First-principles data

According to HISS, an oxygen vacancy (V_O) in the vicinity of the β-Ga₂O₃(2̄01)/amorphous SiO₂ interface (3.7 Å into the β-Ga2O3 from interface 1, at a site bonded to 3 Ga) (remark: one site in one model; a nearby site is lower; a lower state of another sort isn't counted; not converged with the cell's size; the same calculation in HSE06 missed its lab check) has a transition level above valence band of β-Ga2O3 (+2/0) of 3.30 eV.